DFT results

TM run on tetragonal ordered ScRu2Ga0.5Al0.25In0.25 (#139) finished: N(E) within ~0.4 eV of E_F = 1.043 states/eV per atom
HSE06 run on rhombohedral palladium telluride (Pd3Te8) (#148), neutral missing Pd atom, calculated in a cell of 33 atoms finished: N(E) within ~0.4 eV of E_F = 0.411 states/eV per atom
r2SCAN+SOC run on tetragonal Sc-Pt-Au compound Sc3Pt2Au (#123) finished: N(E) within ~0.4 eV of E_F = 0.564 states/eV per atom
GGA-PBEsol run on cubic Ta-Mo-Fe compound TaMoFe4 (#216) finished: N(E) within ~0.4 eV of E_F = 1.404 states/eV per atom, electron spin polarization in an energy window around E_F = 3.65 %, maximum local spin moment = 1.026 Bohr magnetons